Calculated properties

cubic K2LiAlH6
functional: SevenNet-0+D3(BJ) (machine-learned potential)
K_0: 37 GPa

RuCo4Si5 [P4/mmm]
functional: r2SCAN
K_0: 256 GPa

Cu6V2S4TeSe3 [Cm]
functional: PET-MAD-S 1.6 (machine-learned potential)
K_0: 43 GPa

Au4AgSn [C2/m]
functional: SevenNet-0 (machine-learned potential)
K_0: 95 GPa

Cu8LiZn5 [C2/m]
functional: PET-MAD-S 1.6 (machine-learned potential)
K_0: 111 GPa

InSnTe [R-3m]
functional: PET-OMAD-S+D3(BJ) (machine-learned potential)
K_0: 33 GPa

CsRb4CuSb2 [R-3m]
functional: SevenNet-0 (machine-learned potential)
K_0: 13 GPa

TaTcIrAl [F-43m]
functional: PBEsol
K_0: 266 GPa